With vdW-DF-cx, we obtain for Hf2O (P-3m1) a computed band gap of 0.00 eV.
With BLYP, we obtain for Cs2RuF6 (P-3m1) a computed band gap of 0.00 eV.
Calculations on Bi2Sb2Se3Te3 (R3m) with hybrid DFT (HSE06) yield a computed band gap of 0.52 eV.
With DFT (PBEsol), we obtain for W6Mo3Cr3C7N5 (P1) (+1% biaxial strain in the (001) plane, other dimensions held) a computed band gap of 0.00 eV.
With LDA+U, we obtain for Na2Zn2GeSn (P-6m2) (on the lattice of Sr2Zn2GeSn) a computed band gap of 0.00 eV.
Calculations on Cu2Al2GeO6 (C2/m) with hybrid DFT (HSE06) yield a computed band gap of 3.04 eV.
Calculations on Al5Zn (Pmma) with DFT (r2SCAN) yield a computed band gap of 0.00 eV.
Calculations on beta-BeO (-0.5% biaxial strain in the (001) plane) with DFT (PBEsol) yield a computed band gap of 7.11 eV. Experiment gives unstrained BeO (P63mc) a band gap of 10.59 eV (ground-state structure, not zinc-blende; at Γ).